Computed values

formula	case	theory	remark	shortest molybdenum–surface bond length [Å]	number of surface atoms still bonded to the Mo atom
adatom on Mo(110)	added Mo atom (originally bonded to 4 Mo) carrying 4 CO, 1.75 nm² cell	r2SCAN+rVV10	a state may be metastable	2.71	3